Computed values

Within HSE06@PBE, ordered Ga0.4Al0.6P0.8As0.2(010) surface [Cm] (thickness t = 3.9 Å) is found to have an ionization potential (IP) of 6.23 eV.

H-LaBO3(010) surface (thickness t = 10.3 Å) was studied in DFT (PBE), where its electron affinity equals 2.74 eV.